Calculated properties

HCOO on Cp-precovered Ru(0001) (1.9 Cp/nm²), lateral cell area: 1.59 nm²
functional: optB88-vdW//rev-vdW-DF2
remark: the same calculation in rev-vdW-DF2 missed its lab check on clean surfaces; the clean surface's cell may differ in width
ΔE<sub>ads</sub> relative to the clean surface (positive = weaker adsorption): -0.25 eV

NH<sub>2</sub>* on C<sub>6</sub>H<sub>6</sub>-precovered Mo(110), 1.1 C<sub>6</sub>H<sub>6</sub> nm⁻², lateral cell area: 1.75 nm²
functional: optB88-vdW//rev-vdW-DF2
remark: the same calculation in rev-vdW-DF2 missed its lab check on clean surfaces; the clean surface's cell may differ in width
ΔE<sub>ads</sub> relative to the clean surface (positive = weaker adsorption): 0.07 eV

Rh(C5H7O2)2 adsorbed on Si-modified Rh(111) (15.9 Si adatoms per nm²), 1.57 nm² cell, acac: acetylacetonate
functional: rev-vdW-DF2
remark: this method missed its lab check on clean surfaces; it binds differently on the clean surface
ΔE<sub>ads</sub> relative to the clean surface (positive = weaker adsorption): -0.66 eV

NH<sub>2</sub>(ad) on an Ir(111) slab preloaded with 1.9 C5H4Et groups per nm², lateral cell area: 1.61 nm²
functional: r2SCAN+rVV10//rev-vdW-DF2
remark: the same calculation in rev-vdW-DF2 missed its lab check on clean surfaces; the clean surface's cell may differ in width
ΔE<sub>ads</sub> relative to the clean surface (positive = weaker adsorption): 0.31 eV